Within DFT-PBEsol, a Ga substitutional on Mg in karrooite (MgTi2O5) (25% Ga-doped) (remark: doubtful) is found to have a net spin moment of the cell of 0.344 μB and a largest spin moment on one atom of 0.035 μB.
Within LAK, a S substitutional on Se in CrSeI in P2_1/m, monoclinic (substituted fraction x = 1/8) is found to have a net spin moment of the cell of 24 μB and a largest spin moment on one atom of 3.218 μB.
Within DFT (r2SCAN), a neutral vacant I site (next to 2 Ge) in Cs2GeI4 in I4/mmm, tetragonal (35 atoms per supercell) (remark: doubtful: the moment doesn't fit the electron count, so bands are partly filled on this k-mesh) is found to have a net spin moment of the cell of 0.500 μB and a largest spin moment on one atom of 0.096 μB.
Within LDA (VWN), S substituting for I in Bi2Se2ClI in P3m1 (1 in 4) is found to have a net spin moment of the cell of 0.915 μB and a largest spin moment on one atom of 0.219 μB.
Within hybrid DFT (HSE06), a Hf substitutional on vanadium in α-Zn3V2O8 (substituted fraction x = 1/4) (remark: doubtful) is found to have a net spin moment of the cell of 0.000 μB and a largest spin moment on one atom of 0.122 μB.
A neutral vacant Sr site in Sr3GeO5 in P-43m, cubic (36 atoms per supercell) was studied in r²SCAN+D3(BJ)-ATM, where its net spin moment of the cell equals 2 μB and its largest spin moment on one atom equals 0.889 μB.
A H substitutional on O (site 1 of 4) in Sr3Sn2O7 in Cmcm, orthorhombic (substituted fraction x = 1/28) was studied in DFT (r2SCAN), where its net spin moment of the cell equals 1 μB and its largest spin moment on one atom equals 0.096 μB.
Within r²SCAN+rVV10, a Fe substitutional on Pt in ZrPtS3Te in P3m1, trigonal (substituted fraction x = 1/4) is found to have a net spin moment of the cell of 3.945 μB and a largest spin moment on one atom of 3.364 μB.
A Sn substitutional on Bi (site 1 of 2) in CaBiO3 in R3, rhombohedral (substituted fraction x = 1/6) was studied in AM05, where its net spin moment of the cell equals 0.996 μB and its largest spin moment on one atom equals 0.149 μB.
Within N12, a Si substitutional on N (site 6 of 8) in ZnN6 in C2, monoclinic (substituted fraction x = 1/48) is found to have a net spin moment of the cell of 1.002 μB and a largest spin moment on one atom of 0.373 μB.
A neutral vacant Al site (site 2 of 2) in BeAl2Te4 in I-4, tetragonal (35 atoms per supercell) was studied in EV93, where its net spin moment of the cell equals 0.994 μB and its largest spin moment on one atom equals 0.129 μB.
A Pb substitutional on Tl in KTlTe2 in I4/mcm, tetragonal (substituted fraction x = 1/8) was studied in HISS (remark: doubtful), where its net spin moment of the cell equals 1 μB.